Simulation summary

| Compound | Case | Functional | Remark | Result |
|---|---|---|---|---|
| F-covered AlN(0001) (3 F per 4 topmost Al) | F atom (bonded to H, and to Al of the surface) of intact adsorbed HF, θ = 1.00 nm⁻² | HSE06 ΔSCF on r²SCAN+rVV10 geometries | not checked against measurements; the slab has an unscreened polarization field; partly dissociated, with a bond stretched by over 18%; a bond of the surface opens | F 1s binding energy shift relative to F bonded to H in gas-phase HF -1.37 eV |
| pristine monoclinic HfO2(001) | F atom (bonded to 2 Hf of the surface; F-surface Hf 2.08 to 2.16 Å) of reacted hexafluorobutadiene (split into C4F4 (on Hf and O) and 2 × F (on Hf)), θ = 0.95 nm⁻² | HSE06 ΔSCF on r²SCAN+rVV10 geometries | not checked against measurements; the surface is metastable, as it has a lower form; other products may be lower | E_B(F 1s) minus E_B of F bonded to C in gaseous C4F6 (F–C 1.31 Å) -4.65 eV |